(2×2)-O/Ir(111), 0.25 ML in fcc hollow sites, band of the C-C stretch of CH2 bonded to C and Ir (one mode per cell) at the reacting site after the step Ru(EtCp)2 → C14H17Ru* + H* (Ru(EtCp)2 dissociates at a C-H bond of an ethyl's CH3), lateral cell size 1.0 nm² by r2SCAN+rVV10 (remark: the product may have lower forms) -> average length of the stretching bonds 1.525 Å, longitudinal interatomic force constant (Cartesian IFC) of the bond 16.6 eV/Å², relative contribution of the named vibration to the band 76 %
H–Si(100)(2×1) with one Si–H bond per dimer atom, band of the antisymmetric C-H stretch of CH3 bonded to O (4 modes per cell) at the reacting site after the step Si-H* + SiPh(OMe)3 → Si-SiPh(OMe)2* + MeOH, lateral cell size 1.2 nm² by r2SCAN+rVV10 (remark: the product may have lower forms) -> average length of the stretching bonds 1.094 Å, longitudinal interatomic force constant (Cartesian IFC) of the bond 29.5 eV/Å²
amorphous SiO2 with 4.1 OH per nm², band of the C-C stretch of CH3 bonded to C (mixed with the N-C stretch of CH2 bonded to C and N; the lower in wavenumber of 2 such; one mode per cell) at the reacting site after the step O-H* + (O)2Hf(NEtMe)2* → (O)3Hf(NEtMe)* + HNEtMe (earlier: Hf(NEtMe)4 binds at O-H and loses NEtMe as HNEtMe, then the grafted group loses NEtMe as HNEtMe to another O-H), 1.5 nm² cell by rev-vdW-DF2 (remark: one small patch, and a learned potential made the glass; the product may have lower forms) -> average length of the stretching bonds 1.528 Å
bare Mo(110), band of the symmetric Mo-O stretch of O bonded to C and two Mo (mixed with the skeletal bend at O bonded to C and two Mo; one mode per cell) at the reacting site after the step OMe* → H2C=O* + H* (earlier: OMe is adsorbed alone), 1.1 nm² cell by PBEsol (remark: the product may have lower forms) -> average length of the stretching bonds 2.089 Å
hydroxylated α-Al2O3(0001) with a bridging OH density of 15.3 nm⁻², band of the antisymmetric C-H stretch of CH3 bonded to Al (4 modes per cell) at the reacting site after the step O-SiMe3* + AlMe3 → O-AlMe2* + SiMe4 (earlier: SiMe3(NMe2) binds at O-H and loses NMe2 as HNMe2), lateral cell size 1.4 nm² by rev-vdW-DF2 (remark: the product may have lower forms) -> average length of the stretching bonds 1.106 Å
bare Ru(0001), band of the C-H stretch of CH3 bonded to Ru and Si (the higher in wavenumber of 2 such; 2 modes per cell) at the reacting site before the step SiMe3* → SiMe2* + Me* (earlier: SiMe3(NMe2) dissociates at its bond to NMe2), 1.0 nm² cell by r2SCAN+rVV10 -> average length of the stretching bonds 1.094 Å, longitudinal interatomic force constant (Cartesian IFC) of the bond 30.2 eV/Å²
InGaZnO4 (amorphous, surface OH: 6.9 nm⁻²), band of the O-H stretch of hydrogen-bonded OH bonded to In and Zr (one mode per cell) at the reacting site after the step O-ZrCl3* + H2O → O-ZrCl2(OH)* + HCl (earlier: ZrCl4 binds at O-H and loses Cl as HCl), lateral cell size 1.2 nm² by r2SCAN+rVV10 (remark: one small patch, and a learned potential made the glass; other bonds also changed, which the equation doesn't show; the product may have lower forms) -> average length of the stretching bonds 0.999 Å, longitudinal interatomic force constant (Cartesian IFC) of the bond 32.1 eV/Å², H···O hydrogen-bond length 1.60 Å
bare Rh(111), band of the C-H stretch of CH3 bonded to two Rh (the higher in wavenumber of 2 such; one mode per cell) at the reacting site after the step OMe* → O* + CH3* (earlier: OMe is adsorbed alone), 1.0 nm² cell by rev-vdW-DF2 (remark: the product may have lower forms) -> average length of the stretching bonds 1.102 Å
β-Si3N4(0001) surface terminated with 6.0 NH2 and 6.0 NH per nm², band of the C-C stretch of CH3 bonded to C (the 3rd highest in wavenumber of 3 such; 2 modes per cell) at the reacting site after the step N-H* + Mo(NtBu)2(NMe2)2 → N-Mo(NtBu)2(NMe2)* + HNMe2, lateral cell size 1.5 nm² by rev-vdW-DF2 (remark: the product may have lower forms) -> average length of the stretching bonds 1.539 Å
bare W(110), band of the W-O stretch of O bonded to Mo and W (mixed with the Mo-O stretch of O bonded to Mo and W; one mode per cell) at the reacting site after the step MoO2Cl2 → MoO2Cl* + Cl*, 1.1 nm² cell by rev-vdW-DF2 (remark: the product may have lower forms) -> average length of the stretching bonds 1.961 Å
unpassivated Ge(100) reconstructed into asymmetric dimers with p(2×2) periodicity, band of the symmetric C-H stretch of CH3 bonded to N (5 modes per cell) at the reacting site after the step Hf(NMe2)4 → Hf(NMe2)3* + NMe2*, lateral cell size 1.3 nm² by rev-vdW-DF2 (remark: the product may have lower forms) -> average length of the stretching bonds 1.108 Å
hydroxylated cubic bixbyite Y2O3(111) at a bridging OH coverage of 3.1 per nm², band of the symmetric Mo-O stretch of O bonded to Mo and Y (one mode per cell) at the reacting site after the step O-H* + MoO2Cl2 → O-MoO2Cl* + HCl, lateral cell size 1.9 nm² by PBEsol (remark: the product may have lower forms) -> average length of the stretching bonds 1.730 Å